vdW-DF-C09 predicts that Sn2ZnCdK4 [No. 8] (remark: doubtful: it includes the strain energy of another functional's geometry) has an energy relative to the C2/m order with 100% unlike pairs of 0.643 meV/atom.